Relaxed structures from a DFT study of pyridine adsorbed on α-cristobalite SiO2(101) with 4.9 OCH3 per nm²

They can include metastable forms and reference structures, such as a clean host or a free molecule. Learned potentials proposed many of the starting structures, and made any amorphous part.

A slab (C13H37NO64Si32), relaxed in r2SCAN+rVV10 with the first 40 atoms held:
147
Lattice="12.8567 0 0 -2.0524 12.6918 0 0 0 31" pbc="T T F"
H 7.08 2.814 5
H 3.353 5.987 5
H -0.375 9.16 5
H 8.755 12.333 5
H 1.73 0.184 5.474
H 10.859 3.357 5.474
H 7.132 6.53 5.474
H 3.405 9.703 5.474
O 5.86 1.102 6.332
O 2.133 4.275 6.332
O 11.262 7.448 6.332
O 7.535 10.621 6.332
Si 6.589 2.542 6.355
Si 2.862 5.715 6.355
Si -0.866 8.888 6.355
Si 8.264 12.061 6.355
Si 2.254 0.294 6.843
O 9.267 0.518 6.773
Si 11.383 3.467 6.843
O 5.539 3.691 6.773
Si 7.656 6.64 6.843
O 1.812 6.864 6.773
Si 3.929 9.813 6.843
O 10.941 10.037 6.773
O 0 2.816 6.898
O 9.129 5.989 6.898
O 5.402 9.162 6.898
O 1.675 12.335 6.898
Si 5.232 0.017 7.345
O 2.383 1.84 7.29
Si 1.505 3.19 7.345
O 11.512 5.013 7.29
Si 10.634 6.363 7.345
O 7.785 8.186 7.29
Si 6.907 9.536 7.345
O 4.058 11.358 7.29
O 7.806 2.577 7.414
O 4.078 5.75 7.414
O 0.351 8.923 7.414
O 9.48 12.096 7.414
Si 9.104 1.717 7.844
Si 5.378 4.893 7.847
Si 1.648 8.064 7.842
Si 10.777 11.238 7.839
O 10.407 2.673 7.866
O 6.682 5.846 7.864
O 2.952 9.018 7.867
O -0.774 12.191 7.866
O 5.267 0.646 8.835
O 1.54 3.824 8.832
O 10.667 6.993 8.833
O 6.952 10.163 8.837
O 8.906 1.106 9.323
O 5.188 4.313 9.34
O 1.43 7.458 9.32
O 10.561 10.636 9.318
Si 4.727 0.359 10.328
O 0.227 2.11 10.289
Si 0.984 3.537 10.319
O 9.36 5.283 10.309
Si 10.115 6.711 10.323
O 5.689 8.407 10.281
Si 6.399 9.859 10.323
O 1.934 11.615 10.313
Si 9.529 1.25 10.807
O 3.685 1.509 10.763
Si 5.793 4.461 10.832
O -0.052 4.693 10.751
Si 2.052 7.607 10.801
O 9.088 7.877 10.752
O -0.197 10.11 10.845
Si -1.661 10.788 10.793
O 5.349 11.006 10.752
O 11.004 0.599 10.879
O 7.266 3.807 10.92
O 3.525 6.954 10.861
O 9.655 2.805 11.225
O 2.188 9.159 11.232
O -1.503 12.338 11.218
Si 12.515 0.994 11.305
Si 8.79 4.167 11.325
O 5.905 6.005 11.296
Si 5.023 7.363 11.322
Si 1.305 10.51 11.297
O 5.946 0.384 11.387
O 2.199 3.564 11.383
O 11.332 6.747 11.384
O 7.601 9.905 11.407
O 8.56 0.462 11.828
Si 3.497 2.717 11.826
O 4.816 3.657 11.835
Si -0.233 5.892 11.826
O 1.087 6.834 11.838
Si 8.915 9.073 11.831
O 10.223 10.031 11.833
Si 5.186 12.214 11.823
O -0.258 1.603 12.803
O 8.912 4.765 12.826
O 5.04 8.056 12.777
O 1.328 11.13 12.795
O 3.224 2.2 13.332
O -0.505 5.368 13.328
O 8.708 8.539 13.343
O 4.92 11.686 13.326
H 3.187 7.447 13.53
H 4.354 0.5 13.746
C 3.982 8.173 13.722
H 3.57 9.183 13.673
H 0.697 3.721 13.752
H 9.876 6.869 13.764
H 6.151 10.067 13.78
H -0.361 10.526 13.845
H 10.163 3.507 13.903
H 5.711 4.56 13.944
H 10.721 8.427 13.892
H 1.018 9.401 13.927
C 0.73 10.458 13.898
H 1.07 0.521 13.97
C 0.019 0.821 13.961
C 9.173 3.963 13.976
H 7.353 6.449 13.953
H 10.189 12.622 14.003
C 4.208 1.518 14.112
H 5.165 2.047 14.088
H 8.416 3.181 14.092
C 0.492 4.726 14.126
H 1.421 5.303 14.132
C 9.772 7.912 14.065
C 5.923 11.073 14.136
H 6.84 11.67 14.137
H 4.388 7.99 14.716
H -0.183 1.44 14.835
H 9.137 4.616 14.848
C 5.751 5.263 14.766
C 6.664 6.309 14.775
H 1.073 10.942 14.812
H 3.848 1.487 15.141
H 0.108 4.665 15.144
H 9.531 7.963 15.127
H 5.534 11.017 15.153
H 4.12 4.349 15.832
C 4.856 5.149 15.823
C 6.646 7.186 15.852
H 7.321 8.032 15.892
N 4.83 5.982 16.867
C 5.721 6.976 16.869
H 5.685 7.645 17.724

A slab (C13H37NO64Si32), relaxed in r2SCAN+rVV10 with the first 40 atoms held:
147
Lattice="12.8567 0 0 -2.0524 12.6918 0 0 0 31" pbc="T T F"
H 7.08 2.814 5
H 3.353 5.987 5
H -0.375 9.16 5
H 8.755 12.333 5
H 1.73 0.184 5.474
H 10.859 3.357 5.474
H 7.132 6.53 5.474
H 3.405 9.703 5.474
O 5.86 1.102 6.332
O 2.133 4.275 6.332
O 11.262 7.448 6.332
O 7.535 10.621 6.332
Si 6.589 2.542 6.355
Si 2.862 5.715 6.355
Si -0.866 8.888 6.355
Si 8.264 12.061 6.355
Si 2.254 0.294 6.843
O 9.267 0.518 6.773
Si 11.383 3.467 6.843
O 5.539 3.691 6.773
Si 7.656 6.64 6.843
O 1.812 6.864 6.773
Si 3.929 9.813 6.843
O 10.941 10.037 6.773
O 0 2.816 6.898
O 9.129 5.989 6.898
O 5.402 9.162 6.898
O 1.675 12.335 6.898
Si 5.232 0.017 7.345
O 2.383 1.84 7.29
Si 1.505 3.19 7.345
O 11.512 5.013 7.29
Si 10.634 6.363 7.345
O 7.785 8.186 7.29
Si 6.907 9.536 7.345
O 4.058 11.358 7.29
O 7.806 2.577 7.414
O 4.078 5.75 7.414
O 0.351 8.923 7.414
O 9.48 12.096 7.414
Si 9.103 1.718 7.841
Si 5.376 4.889 7.843
Si 1.651 8.065 7.849
Si 10.776 11.239 7.84
O 10.407 2.673 7.866
O 6.678 5.846 7.866
O 2.954 9.021 7.864
O -0.774 12.19 7.867
O 5.271 0.64 8.839
O 1.541 3.831 8.829
O 10.667 6.997 8.832
O 6.937 10.164 8.834
O 8.897 1.113 9.32
O 5.176 4.266 9.317
O 1.473 7.484 9.345
O 10.546 10.644 9.32
Si 4.728 0.356 10.333
O 0.24 2.102 10.272
Si 0.985 3.537 10.315
O 9.328 5.298 10.286
Si 10.101 6.717 10.316
O 5.615 8.473 10.32
Si 6.381 9.896 10.325
O 1.964 11.598 10.323
O -0.059 4.685 10.75
O 9.075 7.884 10.744
O 5.361 11.069 10.749
Si 9.533 1.276 10.795
O 3.679 1.507 10.753
Si 5.795 4.421 10.802
Si 2.06 7.631 10.847
O -0.207 10.127 10.828
Si -1.676 10.79 10.795
O 10.997 0.602 10.858
O 7.266 3.761 10.889
O 3.537 6.988 10.958
O 9.682 2.833 11.198
O 5.936 5.982 11.189
O -1.529 12.339 11.24
Si 12.503 1.004 11.293
Si 8.779 4.17 11.299
Si 5.072 7.338 11.332
O 2.159 9.176 11.312
Si 1.28 10.534 11.325
O 5.936 0.412 11.407
O 2.198 3.564 11.38
O 11.312 6.734 11.385
O 7.598 9.93 11.388
O 8.558 0.525 11.836
Si 3.495 2.712 11.822
O 4.812 3.66 11.832
Si -0.245 5.886 11.822
O 1.074 6.825 11.839
Si 8.896 9.08 11.822
O 10.215 10.022 11.836
Si 5.194 12.265 11.83
O 12.562 1.663 12.769
O 8.874 4.777 12.798
O 5.236 7.897 12.843
O 1.234 11.225 12.786
O 3.214 2.189 13.324
O -0.521 5.356 13.324
O 8.632 8.551 13.324
O 4.975 11.728 13.34
H -0.72 11.107 13.486
H 0.66 3.685 13.711
H 9.82 6.894 13.74
H 4.355 0.5 13.752
H 6.672 6.725 13.782
H 6.215 10.111 13.771
C 0.299 10.875 13.803
H 10.096 3.494 13.88
C 5.658 7.094 13.945
H 3.771 9.565 13.897
H 10.119 12.622 13.876
C 12.589 0.936 13.99
C 9.119 3.978 13.952
H 6.959 11.713 13.99
C 4.195 1.516 14.117
H 5.145 2.057 14.105
H 8.344 3.216 14.076
C 0.463 4.683 14.106
H 1.401 5.246 14.127
H 4.982 6.247 14.096
H 2.609 7.368 14.104
C 9.631 7.902 14.111
H 10.567 8.469 14.1
H 0.366 9.814 14.057
C 6.035 11.137 14.097
H 0.763 0.857 14.341
H 11.997 1.479 14.727
C 3.113 9.362 14.729
H 0.536 11.46 14.691
H 9.111 4.637 14.819
H 5.638 7.723 14.835
C 2.461 8.143 14.848
H 3.821 1.48 15.141
H 0.077 4.6 15.123
H 9.26 7.852 15.135
H 5.734 11.137 15.144
H 3.353 11.305 15.611
C 2.874 10.333 15.694
C 1.601 7.949 15.921
H 1.062 7.018 16.049
N 2.054 10.164 16.733
C 1.435 8.986 16.832
H 0.769 8.867 17.682

A slab (C13H37NO64Si32), relaxed in r2SCAN+rVV10 with the first 40 atoms held:
147
Lattice="12.8567 0 0 -2.0524 12.6918 0 0 0 31" pbc="T T F"
H 7.08 2.814 5
H 3.353 5.987 5
H -0.375 9.16 5
H 8.755 12.333 5
H 1.73 0.184 5.474
H 10.859 3.357 5.474
H 7.132 6.53 5.474
H 3.405 9.703 5.474
O 5.86 1.102 6.332
O 2.133 4.275 6.332
O 11.262 7.448 6.332
O 7.535 10.621 6.332
Si 6.589 2.542 6.355
Si 2.862 5.715 6.355
Si -0.866 8.888 6.355
Si 8.264 12.061 6.355
Si 2.254 0.294 6.843
O 9.267 0.518 6.773
Si 11.383 3.467 6.843
O 5.539 3.691 6.773
Si 7.656 6.64 6.843
O 1.812 6.864 6.773
Si 3.929 9.813 6.843
O 10.941 10.037 6.773
O 0 2.816 6.898
O 9.129 5.989 6.898
O 5.402 9.162 6.898
O 1.675 12.335 6.898
Si 5.232 0.017 7.345
O 2.383 1.84 7.29
Si 1.505 3.19 7.345
O 11.512 5.013 7.29
Si 10.634 6.363 7.345
O 7.785 8.186 7.29
Si 6.907 9.536 7.345
O 4.058 11.358 7.29
O 7.806 2.577 7.414
O 4.078 5.75 7.414
O 0.351 8.923 7.414
O 9.48 12.096 7.414
Si 9.104 1.717 7.843
Si 5.378 4.893 7.849
Si 1.647 8.065 7.84
Si 10.777 11.238 7.841
O 10.406 2.673 7.866
O 6.681 5.847 7.864
O 2.953 9.017 7.867
O -0.774 12.191 7.866
O 5.27 0.654 8.831
O 1.539 3.823 8.833
O 10.663 6.992 8.834
O 6.945 10.159 8.839
O 8.905 1.099 9.319
O 5.194 4.313 9.344
O 1.422 7.464 9.319
O 10.568 10.635 9.321
Si 4.714 0.363 10.317
O 0.203 2.12 10.285
Si 0.973 3.541 10.317
O 9.34 5.295 10.312
Si 10.106 6.718 10.323
O 5.687 8.418 10.312
Si 6.397 9.87 10.33
O 1.915 11.621 10.278
O 3.67 1.511 10.749
O -0.054 4.707 10.743
O 9.085 7.89 10.749
Si 9.521 1.251 10.805
Si 5.784 4.458 10.844
O 3.517 6.955 10.849
Si 2.046 7.615 10.797
Si -1.658 10.794 10.797
O 5.349 11.02 10.752
O 10.993 0.593 10.891
O 7.26 3.812 10.95
O -0.194 10.116 10.859
O 9.657 2.81 11.203
O 2.189 9.166 11.233
O -1.506 12.348 11.21
Si 12.506 0.998 11.303
Si 8.792 4.168 11.33
O 5.887 6.003 11.309
Si 5.009 7.362 11.328
Si 1.313 10.523 11.29
O 5.925 0.386 11.384
O 2.183 3.558 11.387
O 11.32 6.749 11.388
O 7.604 9.923 11.408
O 8.541 0.481 11.829
Si 3.483 2.71 11.823
O 4.8 3.651 11.837
Si -0.237 5.901 11.823
O 1.077 6.85 11.836
Si 8.915 9.085 11.83
O 10.225 10.039 11.837
Si 5.172 12.226 11.822
O -0.256 1.611 12.8
O 8.945 4.746 12.835
O 4.989 8.06 12.786
O 1.369 11.178 12.768
O 3.209 2.177 13.323
O -0.501 5.372 13.324
O 8.695 8.548 13.34
O 4.904 11.701 13.326
H 3.013 8.092 13.434
H 4.368 0.491 13.716
H 9.93 6.92 13.748
H 10.332 3.55 13.815
H 0.712 3.735 13.751
C 4.011 7.837 13.796
H 0.743 9.445 13.765
H 6.07 10.034 13.773
H 1.021 0.405 13.902
H 7.462 6.416 13.919
C 0.013 0.824 13.955
C 9.325 3.948 13.956
H 6.159 4.287 13.997
H 10.679 8.516 13.992
C 1.112 10.457 13.966
H 12.143 0.012 14.06
C 4.191 1.495 14.104
H 5.137 2.045 14.112
H 8.622 3.124 14.109
C 0.503 4.74 14.121
H 1.429 5.323 14.117
H 4.022 6.799 14.136
C 9.753 7.942 14.088
C 5.901 11.056 14.12
H 6.845 11.607 14.086
H 2.035 10.388 14.546
H 0.359 10.993 14.548
H 4.254 8.484 14.638
C 6.781 6.215 14.736
H -0.057 1.476 14.826
H 9.309 4.591 14.837
C 6.054 5.033 14.776
H 3.812 1.429 15.124
H 0.126 4.684 15.141
H 9.452 7.926 15.136
H 5.54 11.037 15.149
C 5.159 4.836 15.821
C 6.591 7.139 15.754
H 7.121 8.084 15.751
H 4.562 3.929 15.868
N 4.965 5.716 16.806
C 5.681 6.842 16.761
H 5.51 7.545 17.572

A slab (C13H37NO64Si32), relaxed in r2SCAN+rVV10 with the first 40 atoms held:
147
Lattice="12.8567 0 0 -2.0524 12.6918 0 0 0 31" pbc="T T F"
H 7.08 2.814 5
H 3.353 5.987 5
H -0.375 9.16 5
H 8.755 12.333 5
H 1.73 0.184 5.474
H 10.859 3.357 5.474
H 7.132 6.53 5.474
H 3.405 9.703 5.474
O 5.86 1.102 6.332
O 2.133 4.275 6.332
O 11.262 7.448 6.332
O 7.535 10.621 6.332
Si 6.589 2.542 6.355
Si 2.862 5.715 6.355
Si -0.866 8.888 6.355
Si 8.264 12.061 6.355
Si 2.254 0.294 6.843
O 9.267 0.518 6.773
Si 11.383 3.467 6.843
O 5.539 3.691 6.773
Si 7.656 6.64 6.843
O 1.812 6.864 6.773
Si 3.929 9.813 6.843
O 10.941 10.037 6.773
O 0 2.816 6.898
O 9.129 5.989 6.898
O 5.402 9.162 6.898
O 1.675 12.335 6.898
Si 5.232 0.017 7.345
O 2.383 1.84 7.29
Si 1.505 3.19 7.345
O 11.512 5.013 7.29
Si 10.634 6.363 7.345
O 7.785 8.186 7.29
Si 6.907 9.536 7.345
O 4.058 11.358 7.29
O 7.806 2.577 7.414
O 4.078 5.75 7.414
O 0.351 8.923 7.414
O 9.48 12.096 7.414
Si 9.105 1.718 7.849
Si 5.373 4.891 7.84
Si 1.652 8.065 7.84
Si 10.78 11.237 7.843
O 10.407 2.676 7.866
O 6.68 5.843 7.867
O 2.952 9.023 7.864
O -0.776 12.194 7.865
O 5.258 0.657 8.827
O 1.528 3.825 8.835
O 10.666 6.988 8.837
O 6.934 10.174 8.83
O 8.925 1.129 9.342
O 5.145 4.283 9.316
O 1.471 7.452 9.319
O 10.595 10.62 9.321
Si 4.709 0.391 10.32
O 0.224 2.128 10.316
Si 0.98 3.556 10.33
O 9.381 5.278 10.329
Si 10.123 6.716 10.332
O 5.637 8.461 10.305
Si 6.384 9.893 10.321
O 1.894 11.661 10.325
O 3.679 1.556 10.744
Si 9.528 1.274 10.836
O 7.249 3.75 10.821
Si 5.786 4.435 10.787
O -0.059 4.712 10.769
Si 2.099 7.629 10.797
O 9.085 7.873 10.758
Si -1.634 10.781 10.801
O 5.349 11.048 10.758
O 11.005 0.632 10.93
O 3.561 6.956 10.9
O -0.164 10.123 10.894
O 5.964 5.987 11.196
O 2.254 9.188 11.185
O -1.497 12.341 11.196
Si 12.533 0.996 11.327
O 9.636 2.828 11.28
Si 8.735 4.171 11.301
Si 5.079 7.335 11.321
Si 1.348 10.518 11.325
O 5.94 0.439 11.363
O 2.2 3.603 11.391
O 11.334 6.753 11.399
O 7.613 9.938 11.37
Si 3.496 2.749 11.824
O 4.819 3.689 11.844
Si -0.198 5.929 11.832
O 1.093 6.897 11.82
Si 8.911 9.092 11.813
O 10.236 10.022 11.828
Si 5.163 12.257 11.822
O 8.548 0.487 11.85
O -0.188 1.577 12.83
O 8.704 4.816 12.791
O 5.188 7.911 12.827
O 1.442 11.08 12.838
H 11.383 3.736 13.223
O 3.227 2.204 13.322
O 8.632 8.585 13.322
O 4.834 11.738 13.314
O -0.276 5.444 13.365
H 4.397 0.497 13.581
H 6.118 10.116 13.6
H 7.038 4.005 13.741
H 6.753 6.865 13.708
H 1.069 0.215 13.775
H 9.721 6.872 13.75
H 2.671 9.665 13.761
C 8.115 4.133 13.892
C 5.732 7.182 13.929
C 0.174 0.81 13.973
H 8.575 3.151 14.041
C 11.731 4.47 13.952
H 2.135 4.803 13.971
C 1.81 10.301 13.978
C 4.196 1.457 14.058
C 9.6 7.897 14.108
H 10.568 8.404 14.077
C 5.744 10.996 14.124
H 5.132 2.016 14.15
H 5.112 6.314 14.161
H 1.757 7.235 14.19
H 12.212 0.148 14.27
H 0.972 9.68 14.306
H 10.871 4.96 14.411
H 6.588 11.625 14.424
H -0.553 3.949 14.721
H 0.386 1.506 14.783
H 8.272 4.739 14.785
C 2.597 5.351 14.782
H 5.739 7.85 14.789
H 2.077 10.99 14.778
C 2.384 6.72 14.909
H 5.202 10.672 15.013
H 3.786 1.278 15.053
H 9.241 7.882 15.137
H 3.592 3.655 15.645
C 3.402 4.719 15.718
N 2.914 7.466 15.882
C 3.958 5.48 16.739
C 3.684 6.841 16.776
H 4.591 5.031 17.495
H 4.105 7.463 17.561

A slab (C13H37NO64Si32), relaxed in r2SCAN+rVV10 with the first 40 atoms held:
147
Lattice="12.8567 0 0 -2.0524 12.6918 0 0 0 31" pbc="T T F"
H 7.08 2.814 5
H 3.353 5.987 5
H -0.375 9.16 5
H 8.755 12.333 5
H 1.73 0.184 5.474
H 10.859 3.357 5.474
H 7.132 6.53 5.474
H 3.405 9.703 5.474
O 5.86 1.102 6.332
O 2.133 4.275 6.332
O 11.262 7.448 6.332
O 7.535 10.621 6.332
Si 6.589 2.542 6.355
Si 2.862 5.715 6.355
Si -0.866 8.888 6.355
Si 8.264 12.061 6.355
Si 2.254 0.294 6.843
O 9.267 0.518 6.773
Si 11.383 3.467 6.843
O 5.539 3.691 6.773
Si 7.656 6.64 6.843
O 1.812 6.864 6.773
Si 3.929 9.813 6.843
O 10.941 10.037 6.773
O 0 2.816 6.898
O 9.129 5.989 6.898
O 5.402 9.162 6.898
O 1.675 12.335 6.898
Si 5.232 0.017 7.345
O 2.383 1.84 7.29
Si 1.505 3.19 7.345
O 11.512 5.013 7.29
Si 10.634 6.363 7.345
O 7.785 8.186 7.29
Si 6.907 9.536 7.345
O 4.058 11.358 7.29
O 7.806 2.577 7.414
O 4.078 5.75 7.414
O 0.351 8.923 7.414
O 9.48 12.096 7.414
Si 9.102 1.718 7.845
Si 5.376 4.891 7.841
Si 1.65 8.065 7.846
Si 10.779 11.238 7.846
O 10.408 2.671 7.866
O 6.679 5.846 7.866
O 2.953 9.02 7.864
O -0.775 12.193 7.865
O 5.259 0.658 8.828
O 1.529 3.823 8.835
O 10.659 7.019 8.822
O 6.972 10.137 8.836
O 8.888 1.131 9.332
O 5.172 4.279 9.319
O 1.46 7.475 9.337
O 10.585 10.654 9.337
Si 4.72 0.418 10.329
Si 0.987 3.582 10.335
O 9.314 5.346 10.289
Si 10.08 6.768 10.305
Si 6.373 9.96 10.321
O 1.915 11.68 10.349
O 0.242 2.15 10.364
O 5.55 8.571 10.392
O 5.402 11.211 10.594
O 3.685 1.595 10.725
O -0.05 4.748 10.747
O 9.056 7.941 10.721
Si 9.498 1.313 10.816
Si 5.793 4.489 10.795
Si 2.058 7.653 10.83
Si -1.675 10.826 10.829
O 10.964 0.639 10.886
O 7.254 3.813 10.897
O 3.525 6.991 10.944
O -0.201 10.177 10.931
O 5.948 6.058 11.141
O 9.664 2.876 11.198
O 2.186 9.208 11.241
Si 12.467 1.036 11.337
Si 8.768 4.217 11.302
Si 1.317 10.566 11.344
O -1.557 12.378 11.259
O 5.936 0.483 11.385
O 2.21 3.637 11.393
O 11.297 6.8 11.367
Si 5.043 7.382 11.352
O 7.572 9.983 11.407
Si 3.519 2.777 11.807
O 4.797 3.776 11.85
Si -0.261 5.956 11.807
O 1.056 6.896 11.848
Si 8.871 9.123 11.817
Si 5.181 12.291 11.781
O 8.517 0.591 11.876
O 10.197 10.055 11.851
O 12.483 1.65 12.84
O 8.87 4.828 12.799
O 1.4 11.181 12.841
O 5.169 7.858 12.894
O 4.983 11.419 13.116
O 3.349 2.112 13.272
O -0.564 5.431 13.309
O 8.612 8.563 13.312
H 0.499 3.699 13.72
H 5.512 5.949 13.682
H 9.784 6.898 13.737
H 10.792 0.861 13.774
H 8.802 2.995 13.807
C 11.869 0.974 13.932
C 9.127 4.028 13.949
H -0.193 10.324 13.872
H 1.382 5.219 14.027
C 5.515 7.003 13.975
H 10.563 8.469 14.045
C 0.883 10.498 13.973
H 5.112 0.599 14.148
C 0.405 4.727 14.077
C 9.619 7.918 14.089
H 1.385 9.535 14.116
H 10.262 12.677 14.081
H 10.199 4.04 14.166
H 6.515 7.263 14.328
H 3.901 3.785 14.396
C 3.386 2.824 14.498
H 6.628 9.829 14.498
C 4.561 11.731 14.476
C 6.082 0.418 14.593
H 3.803 10.965 14.67
H 12.031 1.574 14.829
H 8.581 4.456 14.792
H 4.792 7.147 14.781
H 1.056 11.125 14.849
H 2.37 3 14.858
C 6.846 1.41 15.099
H 6.474 2.43 15.09
H 0.068 4.721 15.115
H 9.272 7.892 15.123
H 3.919 2.22 15.233
C 6.148 10.136 15.431
N 5.667 11.504 15.366
H 5.301 9.472 15.613
C 8.127 1.137 15.67
C 6.455 12.531 15.781
H 8.757 1.92 16.064
H 6.854 10.04 16.255
H 7.384 12.236 16.256
